Calculated properties

We ran r2SCAN on intermetallic RuPdGa$_{2}$ (Fm$\bar{3}$m) and found that its mean Bader basin volume (Ru) is 16.9 Å³, its mean Bader basin volume (Pd) is 16.0 Å³ and its mean Bader basin volume (Ga) is 11.3 Å³.